Simulation summary

rev-vdW-DF2 predicts that Rh in place of one Ni atom 4.0 Å below the Ni/Si-terminated NiSi(111) surface (axes b < a < c) has a signed vertical distance of Rh above the clean slab's top atoms of -3.94 Å, a shift of Rh from its lattice site of 0.04 Å, a distance from the rhodium atom to its nearest silicon neighbor of 2.34 Å, a distance from the rhodium atom to its nearest nickel neighbor of 2.70 Å, an AIM atomic charge q_Rh of -1.12 e and a greatest distance moved by a host atom of 0.09 Å.